DFT results

## Cu2InGa in P4/mmm, on the lattice of Ir2InGa
r2SCAN+SOC results
DOS near EF (about ±0.2 eV): 0.324 states/eV per atom
average electron speed at the Fermi level: 10.48 10⁵ m/s

## ordered Hf0.5Zr0.5Re2 in F-43m
TPSS results
DOS near EF (about ±0.2 eV): 1.087 states/eV per atom

## ZrIn2Al in I-4m2
r²SCAN results
DOS near EF (about ±0.2 eV): 0.336 states/eV per atom
average electron speed at the Fermi level: 6.565 10⁵ m/s

## ordered SrSi1.5Ge0.5 in Pmm2
GGA-PBEsol results
DOS near EF (about ±0.2 eV): 0.375 states/eV per atom
VRH shear modulus G: 25.67 GPa
aggregate Young's modulus Y (VRH): 65.65 GPa
direction-averaged ωp: 4.992 eV
ρ0λ averaged over transport directions: 15.71 10⁻¹⁶ Ω m²
VRH Poisson's ratio: 0.279

## Hf3NbCN3 in Immm
HSE06 results
DOS near EF (about ±0.2 eV): 0.238 states/eV per atom

## Mg2Au3Sb in P-3m1
optPBE-vdW results
DOS near EF (about ±0.2 eV): 0.299 states/eV per atom

## VB3 in R-3m
LDA results
DOS near EF (about ±0.2 eV): 0.252 states/eV per atom

## TiMoCN in R-3m, in the unit cell of TiNbCN
HSE06 results
DOS near EF (about ±0.2 eV): 0.445 states/eV per atom

## SrCo2As2 in I4/mmm
WC results
DOS near EF (about ±0.2 eV): 0.628 states/eV per atom
spin polarisation in the vicinity of the Fermi level: 19.60 %
max. atomic spin moment ms: 0.534 μ_B

## NbGe2 in I4/mmm
HSE06 results
DOS near EF (about ±0.2 eV): 0.240 states/eV per atom
average electron speed at the Fermi level: 9.019 10⁵ m/s

## TaTiSi in I4/mmm, in the unit cell of ZrTiSi
HSE06 results
DOS near EF (about ±0.2 eV): 0.491 states/eV per atom

## ordered Ba0.5Sr0.5Al2 in F-43m
MS-PBEl results
DOS near EF (about ±0.2 eV): 0.524 states/eV per atom

## B2 MnPd, under +1.8% shear between [110] and [001]
GGA-PBEsol results
remark: not the ground state
DOS near EF (about ±0.2 eV): 0.585 states/eV per atom
spin polarisation in the vicinity of the Fermi level: -54.94 %
max. atomic spin moment ms: 3.942 μ_B
elastic strain energy: 1.403 meV atom⁻¹
shear component of the stress tensor: 1.704 GPa
measured: unstrained MnPd (P4/mmm): ordered moment 4.4 μB (for Mn, neutron diffraction)

## ScZrAl4 in F-43m
r²SCAN results
DOS near EF (about ±0.2 eV): 0.362 states/eV per atom

## MgZr2Si in P4/mmm
HSE06 results
DOS near EF (about ±0.2 eV): 0.655 states/eV per atom
average electron speed at the Fermi level: 4.298 10⁵ m/s
VRH shear modulus G: 50.32 GPa
aggregate Young's modulus Y (VRH): 129.6 GPa
C11: 149.1 GPa
C12: 77.62 GPa

## KSrMgIn in F-43m
HSE06 results
DOS near EF (about ±0.2 eV): 0.750 states/eV per atom
average electron speed at the Fermi level: 5.966 10⁵ m/s